Simulation summary

(101)-oriented alpha-cristobalite SiO2 with 4.9 Q3 Si-OH surface sites per nm², band of the rock of CH3 bonded to O (6 modes per cell) at the reacting site before the step O-Hf(OMe)3* → O-HfH(OMe)2* + H2C=O (earlier: Hf(OMe)4 monomer binds at O-H and loses OMe as MeOH), 1.6 nm² cell; rev-vdW-DF2 (remark: such values missed their lab check in r2SCAN+rVV10); intensity-weighted centroid of the harmonic frequencies: 1142 cm⁻¹